Relaxed structures from a DFT study of these cases:
- C on O's site with added H near the interface of amorphous HfO2 on amorphous In3GaZn2O8
- C on O's site near the interface of amorphous HfO2 on amorphous In3GaZn2O8

They can include metastable forms and reference structures, such as a clean host or a free molecule. Learned potentials proposed many of the starting structures, and made any amorphous part.

A periodic cell (CGa10Hf40In30O159Zn20, charge +3, net moment 1 μB), relaxed in r2SCAN:
260
Lattice="11 0 0 0 11 0 0 0 26.6804" pbc="T T T"
O 4.359 5.73 0.346
In 1.716 9.232 0.265
O 5.06 0.005 0.522
Ga 0.832 4.066 0.747
O 3.467 8.254 0.738
In 9.631 1.817 0.943
O 10.497 5.376 0.917
Zn 5.027 1.872 1.064
O 0.413 7.764 1.151
O 6.992 5.302 1.431
Zn 6.906 7.386 1.414
O 7.394 9.64 1.484
O 8.853 7.338 1.639
In 9.593 9.391 1.781
In 1.872 0.935 1.938
O 0.575 2.596 1.93
O 0.673 10.206 1.899
O 1.94 5.057 1.958
In 4.85 9.505 1.958
In 3.627 6.514 2.103
Zn 7.175 0.424 2.213
In 8.87 5.235 2.32
O 3.548 2.139 2.415
Zn 5.856 4.133 2.408
Ga 0.714 6.425 2.422
O 9.199 0.403 2.466
O 6.391 2.287 2.463
O 5.37 7.606 2.746
O 9.134 3.183 2.782
O 3.097 10.393 2.934
Zn 2.982 3.787 3.235
O 2.086 7.3 3.364
O 4.558 5.022 3.484
O 5.744 10.72 3.547
O 10.495 5.864 3.678
In 1.505 9.232 3.684
Zn 4.187 0.85 3.832
Zn 7.689 2.436 3.891
O 10.249 9.086 3.899
In 10.948 3.362 3.994
O 7.894 5.614 4.239
O 0.625 1.274 4.314
In 9.897 0.121 4.476
In 5.751 6.601 4.607
In 9.201 7.369 4.583
O 1.803 3.961 4.725
O 7.946 0.678 4.884
O 7.262 8.101 4.882
In 6.59 9.933 5.312
O 3.411 1.319 5.495
O 6.992 3.126 5.606
O 9.741 3.599 5.713
O 3.832 6.999 5.678
Ga 8.064 4.649 5.844
O 1.771 9.4 5.777
In 2.554 5.364 6.02
In 1.462 1.014 6.248
O 6.32 5.566 6.316
O 4.727 9.72 6.401
O 10.5 0.032 6.544
O 9.849 7.814 6.518
Ga 3.284 8.533 6.518
Zn 5.425 3.661 6.716
In 7.592 1.445 6.798
Ga 4.209 0.43 6.886
Zn 0.159 9.164 6.914
O 7.431 10.383 7.232
O 3.745 4.298 7.313
O 5.544 1.607 7.353
O 0.994 5.558 7.363
In 10.653 3.988 7.618
O 8.743 5.165 7.576
O 2.717 0.268 7.944
O 0.708 2.176 7.937
Ga 9.113 6.955 7.913
Zn 6.165 6.191 8.066
O 8.744 2.171 8.301
O 2.754 8.118 8.251
In 10.172 0.597 8.6
O 6.176 4.141 8.662
O 7.524 7.495 8.739
O 0.319 9.758 8.837
Zn 1.422 6.727 8.863
In 7.08 9.591 9.091
Zn 5.309 1.575 9.246
O 10.407 7.024 9.243
Zn 1.96 1.953 9.403
In 4.145 4.545 9.352
In 8.012 3.77 9.457
In 2.397 9.77 9.515
O 3.785 2.566 9.779
O 10.091 4.262 9.781
O 5.18 6.445 9.759
O 5.39 10.74 9.799
O 8.952 10.161 9.87
O 2.51 5.65 10.18
Ga 10.441 8.79 10.268
O 10.375 1.347 10.547
O 2.312 0.463 10.716
O 6.589 2.24 10.67
O 1.241 8.1 10.741
Ga 9.876 5.933 10.763
In 6.94 6.923 10.974
In 3.663 7.133 11.1
O 6.655 8.922 11.134
O 8.031 5.158 11.159
O 1.558 2.921 11.288
O 9.152 7.625 11.299
O 3.561 9.138 11.339
Ga 5.189 9.949 11.473
In 9.065 0.314 11.713
In 10.507 3.116 11.718
C 6.065 1.887 11.783
In 3.617 2.011 11.858
Zn 0.946 0.487 12.024
O 4.018 4.154 12.1
In 1.997 4.78 12.116
O 10.699 9.78 12.07
O 10.895 5.352 12.2
O 5.322 6.813 12.493
O 6.873 1.712 12.749
In 1.294 8.371 12.806
Zn 8.114 4.253 12.951
O 2.563 6.607 13.137
O 10.607 1.395 13.187
In 9.093 8.589 13.169
O 8.039 10.417 13.199
Ga 4.963 5.165 13.28
O 2.546 1.027 13.443
O 5.215 10.167 13.391
O 6.431 4.225 13.784
O 10.724 7.538 13.94
Zn 5.862 8.159 13.88
O 1.153 3.9 13.958
O 7.626 7.465 13.996
Zn 3.373 10.463 14.331
Hf 6.529 0.431 14.438
O 9.248 4.534 14.444
Hf 10.994 5.598 14.434
O 2.323 8.809 14.574
Hf 1.176 2.035 14.743
Zn 9.876 0.592 14.965
O 4.327 5.343 15.022
O 5.207 1.925 15.089
Hf 3.165 7.047 15.338
O 0.61 10.926 15.38
O 8.167 0.285 15.573
Zn 8.241 6.682 15.606
O 4.928 8.109 15.56
O 10.462 2.376 15.73
Hf 5.827 3.894 15.764
O 1.508 5.949 15.816
O 2.468 2.405 16.208
O 5.821 10.749 16.2
O 7.501 2.736 16.324
O 9.996 5.953 16.264
O 3.144 10.745 16.271
O 6.966 5.403 16.426
Hf 9.26 3.844 16.479
Hf 1.43 9.725 16.758
Hf 4.36 1.22 16.879
O 7.67 7.953 17.036
O 2.538 7.879 17.222
Hf 5.834 8.917 17.216
O 4.689 3.407 17.345
O 10.835 8.299 17.389
Hf 7.832 0.94 17.46
O 0.163 4.125 17.587
Hf 0.667 6.418 17.679
O 9.537 10.704 17.731
Hf 2.042 3.33 17.931
O 8.643 4.643 18.232
O 5.959 1.272 18.34
O 9.264 2.114 18.278
Hf 7.092 6.011 18.389
O 5.311 7.364 18.389
Hf 9.075 8.81 18.359
O 4.519 9.891 18.531
O 7.247 10.029 18.52
O 1.34 10.677 18.506
O 3.379 1.881 18.679
O 2.212 5.198 18.705
O 0.915 2.15 19.13
Hf 10.529 0.575 19.292
O 5.993 4.823 19.386
Hf 3.653 8.15 19.431
Hf 5.261 3.003 19.48
Hf 10.093 3.702 19.471
O 10.707 5.885 19.503
O 8.363 7.197 19.498
O 1.542 7.726 19.725
O 10.05 9.472 20.018
Hf 2.54 0.68 20.128
Hf 5.912 10.684 20.061
O 6.866 2.443 20.501
O 4.547 1.037 20.739
O 9.857 1.959 20.731
O 8.742 4.517 20.744
Hf 1.563 5.788 20.659
O 3.659 6.556 20.668
O 2.748 9.711 20.762
O 5.099 9.009 20.915
O 0.668 0.184 21.034
O 0.527 4.005 21.044
O 4.306 3.682 21.159
Hf 9.317 6.362 21.169
Hf 0.733 9.07 21.217
O 7.361 10.652 21.378
O 2.323 1.932 21.735
O 0.138 6.985 21.877
Hf 7.519 3.482 22.008
Hf 0.344 2.151 22.119
O 8.042 7.615 22.1
Hf 4.425 5.485 22.248
O 6.438 5.194 22.401
O 2.283 5.638 22.551
Hf 3.921 9.126 22.627
Hf 4.175 2.148 22.681
Hf 8.229 9.527 22.676
O 1.983 8.556 22.844
O 10.243 9.394 22.806
O 4.215 0.027 23.123
O 8.887 5.377 23.096
O 6.215 2.354 23.254
O 8.923 2.614 23.291
O 4.82 7.36 23.29
O 4.05 4.043 23.643
O 0.614 0.671 23.734
O 0.464 3.259 23.833
Hf 7.277 6.585 23.82
Hf 1.367 6.855 23.849
O 7.292 8.646 24.273
O 8.631 10.916 24.264
O 3.227 1.826 24.573
Hf 9.738 4.202 24.558
Hf 7.538 1.698 24.691
Hf 10.52 10.243 24.702
O 6.143 0.183 24.93
O 10.946 5.901 24.925
O 3.753 9.186 24.866
O 5.769 5.785 25.006
O 2.813 6.285 25.072
Hf 4.137 0.107 25.269
Hf 1.189 1.885 25.28
O 0.587 8.489 25.253
O 8.064 3.497 25.512
O 8.415 6.259 25.515
Hf 3.861 4.306 25.614
Hf 4.499 7.365 25.601
Hf 7.286 9.878 26.075
O 10.854 0.559 26.213
O 10.613 3.112 26.206
O 9.295 9.139 26.235
O 2.186 3.479 26.314
Zn 6.771 4.675 26.304
O 5.305 3.146 26.355
Hf 10.044 7.1 26.367
O 2.387 0.29 26.511
O 6.044 8.283 26.556
O 7.928 0.946 26.656

A periodic cell (CGa10Hf40In30O159Zn20, charge +3, net moment 1 μB), relaxed in r2SCAN:
260
Lattice="11 0 0 0 11 0 0 0 26.6804" pbc="T T T"
In 1.712 9.228 0.258
O 4.359 5.726 0.352
O 5.057 0.004 0.514
Ga 0.828 4.069 0.742
O 3.461 8.25 0.743
In 9.626 1.821 0.938
O 10.5 5.383 0.93
Zn 5.037 1.871 1.051
O 0.403 7.773 1.154
O 6.993 5.298 1.439
Zn 6.903 7.382 1.408
O 7.39 9.642 1.485
O 8.848 7.338 1.635
In 9.589 9.391 1.781
In 1.877 0.938 1.916
O 0.577 2.598 1.927
In 4.856 9.502 1.948
O 0.67 10.213 1.894
O 1.94 5.061 1.956
In 3.631 6.516 2.111
Zn 7.177 0.429 2.204
In 8.871 5.245 2.332
O 3.553 2.142 2.397
Zn 5.855 4.128 2.408
Ga 0.711 6.428 2.419
O 9.198 0.406 2.47
O 6.386 2.283 2.472
O 9.134 3.189 2.782
O 5.376 7.607 2.754
O 3.103 10.399 2.919
Zn 2.985 3.787 3.215
O 2.082 7.304 3.364
O 4.566 5.019 3.494
O 5.747 10.719 3.544
O 10.498 5.872 3.687
In 1.508 9.241 3.663
Zn 4.194 0.856 3.812
Zn 7.694 2.437 3.893
O 10.251 9.085 3.904
In 10.954 3.359 3.988
O 0.626 1.272 4.31
O 7.901 5.628 4.257
In 9.903 0.117 4.48
In 5.773 6.599 4.611
In 9.219 7.373 4.618
O 1.817 3.944 4.714
O 7.955 0.677 4.898
O 7.276 8.105 4.915
In 6.587 9.94 5.306
O 3.43 1.322 5.484
O 7.01 3.14 5.605
O 9.744 3.591 5.707
O 3.84 6.984 5.654
O 1.797 9.442 5.753
Ga 8.087 4.655 5.857
In 2.564 5.341 6.012
In 1.488 0.996 6.224
O 6.335 5.571 6.343
O 4.733 9.723 6.416
Ga 3.294 8.526 6.479
O 10.524 0.019 6.553
O 9.899 7.809 6.551
Zn 5.426 3.696 6.68
In 7.636 1.462 6.806
Ga 4.245 0.454 6.879
Zn 0.212 9.159 6.926
O 7.398 10.397 7.237
O 5.577 1.616 7.315
O 3.757 4.312 7.346
O 0.98 5.499 7.334
In 10.633 3.934 7.63
O 8.771 5.17 7.592
O 0.755 2.161 7.924
O 2.773 0.313 7.96
Ga 9.206 6.936 7.963
Zn 6.192 6.213 8.08
O 2.713 8.101 8.184
O 8.829 2.199 8.277
In 10.254 0.602 8.611
O 6.174 4.044 8.67
Zn 1.47 6.676 8.782
O 7.596 7.473 8.759
O 0.409 9.742 8.845
In 7.229 9.58 9.078
Zn 5.53 2.05 9.174
O 10.531 7.045 9.3
Zn 2.019 1.954 9.379
In 4.129 4.593 9.398
In 8.04 3.752 9.522
In 2.454 9.808 9.465
O 5.206 6.447 9.746
O 3.83 2.57 9.826
O 10.106 4.267 9.806
O 9.087 10.104 9.794
O 6.21 0.386 10.118
O 2.528 5.725 10.202
Ga 10.509 8.811 10.291
O 10.412 1.288 10.581
O 4.086 9.284 10.719
O 2.297 0.469 10.752
O 6.781 2.49 10.804
Ga 9.884 5.932 10.794
O 1.521 8.254 10.88
In 6.931 6.968 10.995
In 3.634 7.307 11.064
O 6.791 9.015 11.094
C 6.81 1.209 11.185
O 1.56 2.987 11.233
O 8.043 5.213 11.163
O 9.193 7.634 11.293
In 8.837 0.333 11.593
Ga 5.413 10.118 11.622
In 10.528 3.082 11.742
Zn 0.808 0.415 11.931
In 3.485 2.001 11.868
O 4.001 4.085 12.104
In 2.012 4.826 12.125
O 10.664 9.735 12.067
O 5.831 0.982 12.25
O 10.916 5.38 12.222
O 5.273 6.792 12.451
Zn 8.106 4.244 12.921
In 1.196 8.367 12.931
O 10.649 1.399 13.197
Ga 4.991 5.106 13.231
O 2.547 6.645 13.179
In 9.032 8.584 13.164
O 8.059 10.414 13.321
O 2.596 0.997 13.495
O 5.136 9.867 13.511
O 6.431 4.124 13.762
O 1.144 3.869 13.937
O 7.598 7.357 13.938
O 10.635 7.516 13.999
Zn 5.821 8.016 13.972
Hf 6.419 0.364 14.388
O 9.232 4.508 14.442
Hf 10.973 5.559 14.437
Zn 3.357 10.406 14.382
Hf 1.145 1.992 14.733
O 2.264 8.784 14.668
Zn 9.795 0.584 14.9
O 4.321 5.305 14.961
O 5.241 1.912 15.097
Hf 3.136 6.986 15.351
O 0.523 10.883 15.368
O 8.054 0.499 15.547
Zn 8.234 6.673 15.602
O 4.889 7.989 15.648
O 10.449 2.366 15.736
Hf 5.814 3.906 15.776
O 1.488 5.89 15.835
O 5.728 10.658 16.115
O 2.448 2.387 16.205
O 9.979 5.935 16.267
O 3.078 10.746 16.298
O 7.47 2.839 16.44
O 6.893 5.462 16.424
Hf 9.27 3.842 16.493
Hf 1.374 9.701 16.748
Hf 4.317 1.216 16.856
O 7.662 7.972 17.012
Hf 5.812 8.899 17.232
O 4.638 3.414 17.33
O 2.484 7.837 17.25
O 10.796 8.288 17.394
Hf 7.811 0.996 17.468
O 0.151 4.124 17.605
Hf 0.651 6.415 17.691
O 9.495 10.719 17.709
Hf 2.031 3.328 17.921
O 8.639 4.669 18.238
O 5.914 1.26 18.294
O 9.27 2.131 18.28
Hf 7.075 6.007 18.393
O 5.304 7.362 18.431
Hf 9.041 8.823 18.356
O 4.49 9.882 18.532
O 7.215 10.041 18.513
O 1.304 10.668 18.503
O 3.361 1.872 18.668
O 2.197 5.189 18.722
O 0.909 2.147 19.136
Hf 10.51 0.575 19.278
O 5.984 4.8 19.378
Hf 3.623 8.145 19.428
Hf 5.232 2.989 19.459
Hf 10.082 3.71 19.48
O 10.692 5.884 19.517
O 8.344 7.209 19.496
O 1.514 7.721 19.74
O 10.028 9.485 20.011
Hf 2.515 0.673 20.115
Hf 5.889 10.678 20.058
O 6.851 2.409 20.462
O 4.526 1.037 20.727
O 9.837 1.958 20.729
Hf 1.546 5.785 20.668
O 3.638 6.558 20.678
O 8.723 4.52 20.753
O 2.726 9.707 20.76
O 5.081 9.012 20.919
O 0.648 0.185 21.03
O 0.509 4.001 21.055
O 4.305 3.676 21.155
Hf 9.298 6.369 21.17
Hf 0.711 9.071 21.216
O 7.337 10.65 21.381
O 2.308 1.928 21.727
O 0.118 6.984 21.888
Hf 7.489 3.457 21.976
Hf 0.329 2.143 22.11
O 8.016 7.621 22.098
Hf 4.416 5.48 22.245
O 6.431 5.183 22.398
O 2.271 5.632 22.559
Hf 3.904 9.12 22.622
Hf 4.155 2.143 22.672
Hf 8.207 9.53 22.678
O 1.964 8.555 22.845
O 10.222 9.396 22.806
O 4.2 0.021 23.118
O 8.886 5.402 23.103
O 6.197 2.342 23.239
O 8.894 2.622 23.278
O 4.809 7.355 23.29
O 4.04 4.039 23.641
O 0.603 0.667 23.732
O 0.444 3.252 23.829
Hf 7.267 6.583 23.816
Hf 1.355 6.853 23.85
O 7.278 8.645 24.279
O 8.616 10.922 24.267
Hf 9.724 4.203 24.547
O 3.213 1.823 24.567
Hf 7.521 1.705 24.686
Hf 10.506 10.244 24.7
O 6.132 0.184 24.925
O 10.937 5.897 24.933
O 3.741 9.182 24.867
O 5.76 5.783 25.006
O 2.804 6.285 25.08
Hf 4.126 0.105 25.26
Hf 1.177 1.889 25.272
O 0.573 8.488 25.253
O 8.059 3.497 25.511
O 8.399 6.261 25.524
Hf 3.859 4.306 25.611
Hf 4.49 7.363 25.599
Hf 7.276 9.882 26.074
O 10.843 0.566 26.21
O 10.606 3.122 26.206
O 9.285 9.142 26.236
O 5.309 3.143 26.342
O 2.183 3.477 26.311
Zn 6.773 4.684 26.305
Hf 10.033 7.101 26.368
O 2.378 0.285 26.504
O 6.03 8.287 26.565
O 7.915 0.951 26.659

A periodic cell (CGa10Hf40In30O159Zn20, charge +3, net moment 1 μB), relaxed in r2SCAN:
260
Lattice="11 0 0 0 11 0 0 0 26.6804" pbc="T T T"
O 4.357 5.734 0.339
In 1.71 9.235 0.256
O 5.057 0.005 0.514
Ga 0.826 4.07 0.738
O 3.461 8.258 0.733
In 9.624 1.82 0.933
O 10.493 5.381 0.913
Zn 5.025 1.87 1.06
O 0.405 7.768 1.145
O 6.989 5.302 1.426
Zn 6.901 7.388 1.408
O 7.389 9.644 1.48
O 8.847 7.339 1.639
In 9.591 9.392 1.773
In 1.87 0.938 1.935
O 0.576 2.601 1.924
O 0.672 10.209 1.892
O 1.936 5.061 1.95
In 4.845 9.508 1.952
In 3.623 6.519 2.096
Zn 7.173 0.423 2.215
In 8.867 5.233 2.314
O 3.549 2.136 2.419
Zn 5.853 4.129 2.396
Ga 0.709 6.429 2.416
O 9.199 0.404 2.459
O 6.389 2.284 2.461
O 5.365 7.609 2.743
O 9.132 3.181 2.775
O 3.096 10.398 2.936
Zn 2.98 3.792 3.221
O 2.081 7.304 3.358
O 4.557 5.023 3.473
O 5.739 10.716 3.548
O 10.492 5.865 3.672
In 1.501 9.236 3.674
Zn 4.184 0.85 3.84
Zn 7.689 2.435 3.888
O 10.249 9.085 3.893
In 10.954 3.356 3.983
O 7.888 5.609 4.233
O 0.639 1.261 4.3
In 9.899 0.121 4.468
In 5.749 6.593 4.598
In 9.199 7.367 4.575
O 1.809 3.953 4.718
O 7.947 0.673 4.876
O 7.258 8.093 4.884
In 6.583 9.926 5.307
O 3.443 1.3 5.527
O 6.987 3.115 5.607
O 9.739 3.595 5.694
O 3.828 6.986 5.679
Ga 8.059 4.64 5.832
O 1.779 9.428 5.772
In 2.563 5.339 6.031
In 1.483 0.968 6.226
O 6.307 5.553 6.309
O 4.732 9.711 6.433
O 10.507 0.022 6.535
O 9.858 7.804 6.51
Ga 3.282 8.527 6.51
Zn 5.422 3.651 6.727
In 7.608 1.436 6.794
Ga 4.242 0.429 6.933
Zn 0.161 9.155 6.912
O 7.426 10.376 7.218
O 3.728 4.254 7.342
O 5.57 1.605 7.407
O 0.99 5.532 7.355
In 10.659 3.954 7.6
O 8.746 5.159 7.562
O 0.739 2.155 7.906
Ga 9.122 6.95 7.908
O 2.743 0.27 7.986
Zn 6.142 6.194 8.053
O 2.725 8.104 8.229
O 8.799 2.19 8.256
In 10.199 0.597 8.598
O 6.164 4.128 8.652
O 7.522 7.48 8.721
Zn 1.421 6.704 8.847
O 0.327 9.751 8.833
In 7.087 9.575 9.076
O 10.421 7.024 9.237
Zn 5.422 1.653 9.317
Zn 2.025 1.898 9.33
In 8.04 3.809 9.396
In 4.146 4.526 9.378
In 2.389 9.746 9.523
O 10.105 4.261 9.769
O 5.173 6.435 9.751
O 8.957 10.143 9.83
O 3.832 2.526 9.854
O 5.533 10.835 9.887
O 2.515 5.652 10.184
Ga 10.425 8.795 10.27
O 10.385 1.298 10.56
O 2.257 0.454 10.737
O 6.772 2.448 10.668
Ga 9.879 5.931 10.757
O 1.248 8.124 10.766
In 6.934 6.904 10.966
O 8.045 5.161 11.141
In 3.659 7.134 11.116
O 6.697 8.905 11.138
O 1.525 2.971 11.22
O 3.634 9.145 11.222
O 9.15 7.617 11.284
Ga 5.246 9.947 11.497
In 8.871 0.351 11.636
C 6.999 1.656 11.639
In 10.486 3.094 11.707
Zn 0.783 0.426 11.929
In 3.392 2.027 11.873
O 3.98 4.08 12.122
In 1.971 4.802 12.117
O 10.627 9.762 12.064
O 10.881 5.36 12.203
O 6.011 1.362 12.41
O 5.317 6.734 12.481
In 1.228 8.367 12.83
Zn 8.125 4.285 12.943
O 2.546 6.62 13.13
O 10.62 1.409 13.188
In 9.042 8.589 13.151
Ga 4.987 5.074 13.263
O 8.031 10.419 13.291
O 5.167 10.009 13.413
O 2.572 1.009 13.489
O 6.443 4.108 13.774
O 1.135 3.879 13.941
Zn 5.84 8.075 13.901
O 7.612 7.396 13.962
O 10.672 7.529 13.951
Zn 3.363 10.408 14.335
Hf 6.443 0.39 14.399
Hf 10.979 5.588 14.432
O 9.232 4.543 14.458
O 2.281 8.785 14.586
Hf 1.131 2.005 14.737
Zn 9.803 0.585 14.907
O 4.322 5.309 14.985
O 5.235 1.925 15.122
Hf 3.147 7.015 15.324
O 0.534 10.9 15.364
O 8.074 0.455 15.564
Zn 8.241 6.683 15.605
O 4.905 8.034 15.582
O 10.433 2.371 15.73
Hf 5.815 3.905 15.793
O 1.499 5.916 15.813
O 5.724 10.663 16.104
O 2.443 2.384 16.202
O 9.996 5.959 16.267
O 3.086 10.739 16.262
O 7.482 2.829 16.43
O 6.915 5.454 16.425
Hf 9.273 3.859 16.492
Hf 1.382 9.716 16.743
Hf 4.315 1.204 16.856
O 7.666 7.972 17.018
O 2.497 7.859 17.211
Hf 5.819 8.903 17.207
O 4.629 3.422 17.341
O 10.808 8.301 17.39
Hf 7.825 1.002 17.474
O 0.166 4.131 17.59
Hf 0.665 6.426 17.677
O 9.51 10.727 17.716
Hf 2.05 3.336 17.917
O 8.651 4.678 18.236
O 5.923 1.265 18.29
O 9.281 2.139 18.283
Hf 7.085 6.016 18.39
O 5.301 7.363 18.4
Hf 9.052 8.831 18.354
O 4.5 9.889 18.514
O 7.221 10.045 18.497
O 1.317 10.679 18.495
O 3.367 1.869 18.666
O 2.209 5.203 18.708
O 0.92 2.159 19.132
Hf 10.523 0.586 19.279
O 5.994 4.805 19.37
Hf 3.641 8.152 19.425
Hf 5.241 2.994 19.459
Hf 10.101 3.719 19.474
O 10.706 5.893 19.506
O 8.354 7.216 19.495
O 1.532 7.732 19.723
O 10.039 9.489 20.008
Hf 5.897 10.682 20.044
Hf 2.525 0.681 20.118
O 6.863 2.417 20.458
O 4.537 1.04 20.724
O 9.851 1.968 20.729
O 8.737 4.524 20.746
Hf 1.559 5.794 20.657
O 3.652 6.562 20.669
O 2.737 9.715 20.755
O 5.087 9.013 20.903
O 0.658 0.19 21.027
O 0.524 4.012 21.049
O 4.311 3.681 21.15
Hf 9.31 6.373 21.165
Hf 0.722 9.076 21.209
O 7.345 10.648 21.365
O 2.317 1.935 21.727
O 0.131 6.992 21.876
Hf 7.503 3.463 21.972
Hf 0.339 2.153 22.112
O 8.026 7.622 22.092
Hf 4.424 5.485 22.243
O 6.439 5.186 22.391
O 2.28 5.641 22.549
Hf 3.912 9.126 22.618
Hf 4.165 2.147 22.671
Hf 8.216 9.532 22.669
O 1.974 8.561 22.838
O 10.231 9.398 22.799
O 4.207 0.027 23.113
O 8.893 5.402 23.095
O 6.207 2.346 23.232
O 8.906 2.625 23.274
O 4.819 7.362 23.281
O 4.047 4.042 23.636
O 0.608 0.673 23.728
O 0.453 3.259 23.828
Hf 7.273 6.587 23.811
Hf 1.361 6.859 23.842
O 7.286 8.649 24.269
O 8.623 10.924 24.254
Hf 9.729 4.207 24.546
O 3.22 1.827 24.565
Hf 7.529 1.704 24.679
Hf 10.511 10.246 24.694
O 6.135 0.188 24.922
O 10.942 5.903 24.924
O 3.747 9.187 24.859
O 5.763 5.786 24.995
O 2.808 6.29 25.068
O 0.579 8.492 25.246
Hf 4.13 0.109 25.261
Hf 1.182 1.888 25.274
O 8.058 3.499 25.504
O 8.405 6.261 25.515
Hf 3.858 4.309 25.607
Hf 4.495 7.368 25.593
Hf 7.278 9.884 26.07
O 10.848 0.561 26.206
O 10.606 3.116 26.201
O 9.287 9.142 26.229
O 2.182 3.482 26.306
Zn 6.769 4.682 26.296
O 5.299 3.149 26.354
Hf 10.037 7.102 26.361
O 2.382 0.294 26.507
O 7.922 0.949 26.646
O 6.037 8.286 26.554
